DFT results

At the DFT-r2SCAN level, Au14 Bi1 Ca3 [P3m1] shows a ΔE_f of -0.43 eV per atom.

According to DFT-r2SCAN, Ga2 Nb2 Ti1 [P4/mbm] has a ΔE_f of -0.44 eV per atom.